DFT results

[LDA] Mg3Zn2S2Te3 [Imm2]: volume = 26.4 Å³/atom
[PBEsol] Ti2MnIr2NiAl2 [P-4m2, tetragonal]: volume = 13.2 Å³/atom